First-principles data

We ran r²SCAN on In incorporated on the Al sublattice (InAl) in A15 Mo3Al (x_In = 6.25%) and found that its lattice constant a is 4.956 angstrom, its average of the 12 shortest interatomic distances from the doping site is 2.820 angstrom and its relative change in volume per atom is 0.582 %.
We ran DFT-LDA on a (001) slab of ZrPdSb (zirconium palladium antimonide) (Pnma, No. 62) (t_film = 15.8 Å) and found that its density of electronic states g(E) within roughly 0.2 eV on either side of the Fermi level is 0.597 states/eV per atom.
We ran r²SCAN on CsTl4I5 (cesium thallium iodide) (Immm, No. 71) and found that its ΔH_f is -1.06 eV atom⁻¹.
We ran GGA-PBEsol on a (010) slab of CaIrO4 (calcium iridium oxide) (P2_1/c, No. 14) (t_film = 10.3 Å) (remark: doubtful: the cell isn't fully relaxed) and found that its E_vac − E_F is 5.05 eV.
We ran PET-MAD-S 1.6 (machine-learned potential) on a neutral Zr-on-Pd antisite defect (ZrPd) in ZrPd2Ag intermetallic (P4/mmm, No. 123) (32-atom simulation cell, with respect to the elemental phases) and found that its defect formation enthalpy ΔH_f is 1.65 eV.
We ran HSE on a (11-20) slab of SrMg2P2 (strontium magnesium phosphide) (P-3m1, No. 164) (t_film = 12.8 Å) and found that its E_surf is 0.93 J/m2.
When Zr4MoIr3 intermetallic (I4/mmm, No. 139) is calculated with HSE, the density of electronic states g(E) within roughly 0.4 eV on either side of the Fermi level is 0.324 states/eV per atom.
When a sheet of Ge2STe is calculated with GGA-PBEsol (remark: doubtful), the E_vac − E_CBM is 3.61 eV.
We ran SCAN+rVV10 on a (110) slab of IrCoPtAl intermetallic (P4mm, No. 99) (t_film = 3.9 Å) and found that its net spin moment is 0.62 μB/atom.
When the neutral B interstitial (B(i)) in Sc3InHf2N6 (scandium indium hafnium nitride) (Pm, No. 6) (24-atom simulation cell, with respect to the elemental phases) is calculated with GGA-PBEsol, the defect formation enthalpy ΔH_f is 4.75 eV.
When CuSn3O4 (copper tin oxide) (I4mm, No. 107) is calculated with DFT-LDA, the density of electronic states g(E) within roughly 0.4 eV on either side of the Fermi level is 0.368 states/eV per atom and the maximum atom-resolved spin moment is 0.000 μB.
When Br substituting for B in Co20Al3B6 (Fm-3m) (1 in 6) is calculated with optB88-vdW (remark: doubtful), the net spin magnetization integrated over the cell is 16.09 μB.
When Hf4Zr4MoW3Ir4 (P-43m, No. 215) is calculated with PET-MAD-S 1.6 (machine-learned potential), the ΔH_f is -0.45 eV atom⁻¹.
When Ru2Al3 intermetallic (I4/mmm, No. 139) is calculated with GGA-PBEsol, the density of electronic states g(E) within roughly 0.4 eV on either side of the Fermi level is 0.340 states/eV per atom.
We ran r²SCAN+SOC on WMo2Ge4Si2 (Fmm2, No. 42) and found that its density of electronic states g(E) within roughly 0.2 eV on either side of the Fermi level is 0.112 states/eV per atom.
When the neutral N interstitial (N(i)) in MgZn2-type Na2Ba (36-atom host supercell, Ba-rich regime) is calculated with r²SCAN, the defect formation enthalpy ΔH_f is -0.45 eV.